{"compound": "PbGe5Si2", "space_group": "Pmm2", "method": "BEEF-vdW", "density of states within about 0.4 eV of the Fermi level [states/eV per atom]": 0.054}
{"compound": "Ba2Au4AlGaGe2", "space_group": "C222", "method": "HSE06 hybrid DFT", "density of states within about 0.4 eV of the Fermi level [states/eV per atom]": 0.385, "energy of mixing from BaAu2GaGe and BaAu2AlGe in the I-4m2 structure [meV/atom]": -1.120}
{"compound": "trigonal Al8LaZn3", "space_group": "P3m1, No. 156", "system": "in the unit cell of Mg3LaAl8", "method": "DFT (PBEsol)", "density of states within about 0.4 eV of the Fermi level [states/eV per atom]": 0.466}
{"compound": "orthorhombic Rh2YB2C", "space_group": "Fmmm, No. 69", "method": "r2SCAN meta-GGA", "density of states within about 0.4 eV of the Fermi level [states/eV per atom]": 0.338}